DFT results

When Hf on Al's site next to Zn on Al's site in alpha-Al2O3 (space group R-3c) (charge +1, spin 1/2, about C1 symmetry, nucleus: O with 3 Al at 1.84 to 1.94 Å and 1 Zn at 1.91 Å, 3.08 Å from the atom with the most spin) is calculated with PBEsol on HSE06 geometries (remark: HSE06, which gave the structure, may spread the hole too far), the isotropic hyperfine parameter a for ¹⁷O is -2.39 MHz, the uniaxial hyperfine constant b of the oxygen-17 nucleus (A∥ = a + 2b) is -9.07 MHz, the ¹⁷O C_Q is 2.18 MHz and the integrated spin magnetization in the atom's Voronoi volume is 0.055 electrons.
When N incorporated on the O sublattice complexed with Sn incorporated on the Hf sublattice in monoclinic hafnium oxide (charge 0, spin 1/2, on the O site with 3 Hf at a mean 2.08 Å, about C1 symmetry, nucleus: O with 3 Hf at 2.04 to 2.15 Å, 2.75 Å from the atom with the most spin) is calculated with hybrid DFT (HSE06) (remark: this charge is never the stable one), the isotropic hyperfine parameter a for ¹⁷O is -13.3 MHz, the uniaxial hyperfine constant b of the oxygen-17 nucleus (A∥ = a + 2b) is -6.11 MHz, the ¹⁷O C_Q is 0.99 MHz, the η_Q is 0.64, the integrated spin magnetization in the atom's Voronoi volume is 0.036 electrons and the PAW-sphere s spin population of the atom is 0.002 electrons.
We ran PBEsol on HSE06 geometries on Ga incorporated on the Zr sublattice complexed with Ti incorporated on the Zr sublattice in monoclinic zirconia (charge 0, spin 1/2, about C1 symmetry, nucleus: O with 1 Ti at 2.08 Å and 3 Zr at 2.19 to 2.38 Å, 2.47 Å from the atom with the most spin) (remark: a lower, rearranged state exists) and found that its isotropic hyperfine parameter a for ¹⁷O is -15.6 MHz, its uniaxial hyperfine constant b of the oxygen-17 nucleus (A∥ = a + 2b) is -16.7 MHz and its integrated spin magnetization in the atom's Voronoi volume is 0.105 electrons.
When Fe incorporated on the Ga sublattice complexed with Sn incorporated on the Ga sublattice in β-gallium oxide (charge +1, spin 5/2, on the Ga site with 6 O at a mean 2.00 Å and the Ga site with 6 O at a mean 2.00 Å, about C1 symmetry, nucleus: O with 2 Ga at 1.89 to 2.13 Å, 1 Sn at 2.09 Å and 1 Fe at 2.10 Å, 2.1 Å from the atom with the most spin) is calculated with PBEsol on HSE06 geometries, the isotropic hyperfine parameter a for ¹⁷O is -9.44 MHz, the uniaxial hyperfine constant b of the oxygen-17 nucleus (A∥ = a + 2b) is -2.73 MHz, the ¹⁷O C_Q is -2.54 MHz and the integrated spin magnetization in the atom's Voronoi volume is 0.085 electrons.